Simulation summary

At the SevenNet-l3i5+D3(BJ) (machine-learned potential) level, ZrPtP2Br2 in Pm (remark: doubtful: it relaxed to a cell whose proportions differ from the given one's by over 8%) shows an atomic volume of 21.6 Å3/atom.
At the SevenNet-l3i5 (machine-learned potential) level, Sn2SSe in P4/mmm shows an atomic volume of 26.3 Å3/atom.